bare C54-TiSi2(001), O atom (in C3CoO3; bonded to C, and to Ti of the surface; O-C 1.23 Å, O-surface Ti 2.11 Å) of reacted Co(CO)3(NO) (split into C3CoO3 (on Si and Ti), N (on Si and Ti) and O (on Si and Ti)), coverage 0.64 per nm²
functional: RPBE ΔSCF on r2SCAN+rVV10 geometries
remark: its lab check passed, but had no case like this; the thin slab distorts; the surface is metastable, as it has a lower form; other products may be lower
binding energy of the O 1s photoemission line (zero at the Fermi level, calibrated using one measured line): 531.87 eV

the reaction Ni(iPr-amd)2(g) + 3/4 [AlH(CH3)2]2(g) → NiAl(s) + 1/2 Al(CH3)3(g) + 2 CH3CH(CH3)NC(CH3)NC(CH3)CH3(g) + H2(g) + 3/2 CH4(g), iPr-amd: N,N'-diisopropylacetamidinate
functional: RPBE//rev-vdW-DF2
remark: this method missed its lab check, putting depositions too far uphill
reaction energy (electronic): -1.84 eV
Gibbs free energy change at 200 °C for gaseous reactants and products each at 1 bar: -4.45 eV
Gibbs free energy change at 300 °C for gaseous reactants and products each at 1 bar: -4.94 eV
Gibbs free energy change at 400 °C for gaseous reactants and products each at 1 bar: -5.42 eV

fluorinated m-HfO₂(-111), F areal density 18.3 × 10¹⁴ cm⁻², ligand transfer F* + SiHCl(CH3)2 → H* + SiFCl(CH3)2, which hands H to a top Hf atom (originally bonded to 5 F and 3 O), 1.31 nm² cell
functional: rev-vdW-DF2//r2SCAN+rVV10
remark: not checked against measurements; the product has a lower form; the starting site has a lower form; the surface is metastable, as it has a lower form
reaction energy from the separated reactants to the separated products: 0.78 eV
product desorption energy: 0.41 eV

intermediate state in Hf-O bond cleavage by HCl(aq) in HfO₂ modeled as the cluster Hf(OH)F₂-OHf(OH)₃, 3 further explicit waters, etchant at 1 mol/L, its parts already together, a path on which the metal first binds the new group; at this point: with the bond whole and a new group other than water on the metal
functional: ωB97M-V/SMD//B3LYP-D4
Wiberg bond index of the Hf–O bond to the leaving group: 0.50
IAO atomic charge at the Hf centre: 1.73 e
IAO charge on the leaving O: -0.82 e
Wiberg index of the Hf–Cl bond just formed: 0.64